Simulation summary

According to LDA, β-SrSi2 has an electronic density of states near the Fermi level (within about 0.2 eV) of 0.268 states/eV per atom. At the vdW-DF level, ZnCu (space group Pm-3m, cubic) (at the lattice parameters of AuZn) shows an electronic density of states near the Fermi level (within about 0.2 eV) of 0.292 states/eV per atom and an average electron speed at the Fermi level of 12.72 10⁵ m/s.